Calculated properties

Within PBE, YPt₃Be₂ (P6/mmm) is found to have a volume per atom of 15.1 Å³/atom.
Within r2SCAN+rVV10, Cs₂Ba₄I₉ (P-1) is found to have a crystallographic density D_x of 4.61 g/cm^3, a decomposition energy ΔE_d (compound minus competing phases) of 28 meV atom⁻¹ and an energy of cohesion of 3.48 eV/atom.
Li₂GaMoO₄ (P2/c) was studied in r2SCAN+U, where its total magnetic moment per atom equals 0.00 μ_B/atom.
Within PBE, SnS₂ (P6₃mc) is found to have a crystallographic density D_x of 3.65 g/cm^3, a decomposition energy ΔE_d (compound minus competing phases) of -44 meV atom⁻¹ and an energy of cohesion of 3.48 eV/atom. In experiments on SnS2 (P-3m1), the cohesive energy is 3.49 eV per atom (heats of formation). In experiments on SnS2 (berndtite, P-3m1), the density is 4.5 g/cm³ (synthetic).